Computed values

LaRh5As3 in Cmcm, No. 63 by r2SCAN → mass per unit volume 9.40 g/cm3, energy of cohesion 5.16 eV/atom, electronic density of states at the Fermi level N(E_F) 0.47 per eV per atom
La(OH)3·H2O in Pm by r2SCAN+rVV10 → mass per unit volume 3.81 g/cm3, energy relative to the most stable decomposition products 47 meV/atom, energy of cohesion 4.49 eV/atom
FeCrS3 in C2/m by r2SCAN → mass per unit volume 3.66 g/cm3, energy relative to the most stable decomposition products 68 meV/atom, energy of cohesion 4.14 eV/atom
CsCaScTe3 in Cmcm, No. 63 by PBE → mass per unit volume 4.16 g/cm3, energy of cohesion 3.55 eV/atom
BaPtSc2S6 in P-1, No. 2 by r2SCAN+rVV10 → mass per unit volume 4.02 g/cm3, energy relative to the most stable decomposition products 77 meV/atom, energy of cohesion 5.22 eV/atom
K2NiF4-type Rb2MgF4 in I4/mmm, No. 139 by r2SCAN → mass per unit volume 3.98 g/cm3, energy relative to the most stable decomposition products -9 meV/atom, energy of cohesion 4.33 eV/atom
FeNbO4 in Pnc2 by r2SCAN+rVV10 → mass per unit volume 5.45 g/cm3, energy relative to the most stable decomposition products 10 meV/atom, energy of cohesion 6.28 eV/atom
Ti9N in P-3m1, No. 164 by r2SCAN → mass per unit volume 4.66 g/cm3, energy of cohesion 5.10 eV/atom, electronic density of states at the Fermi level N(E_F) 0.822 per eV per atom
La5Pt2Sn in I4/mcm, No. 140, nonmagnetic calculation by PBE → mass per unit volume 8.34 g/cm3, energy of cohesion 5.27 eV/atom, electronic density of states at the Fermi level N(E_F) 0.94 per eV per atom
KZnN in I4/mmm, No. 139 by r2SCAN → mass per unit volume 2.93 g/cm3, energy relative to the most stable decomposition products 48 meV/atom, energy of cohesion 2.46 eV/atom
CuFeO2 (copper(I) ferrite) in Pna2_1, No. 33 by r2SCAN → mass per unit volume 5.44 g/cm3, energy relative to the most stable decomposition products 97 meV/atom, energy of cohesion 4.71 eV/atom [observed: CuFeO2 (delafossite, R-3m): density 5.52 g/cm³ (calculated from cell of artificial material, X-ray density)]
Co3OF5 in P21/m by r2SCAN → mass per unit volume 4.85 g/cm3, energy relative to the most stable decomposition products 51 meV/atom, energy of cohesion 4.39 eV/atom